Compound	Functional	Em [eV]	Trap binding energy [eV]
H in Cu doped with 1000 ppm Ti at T = 455 °C	DFT (PBE)	0.355	0.177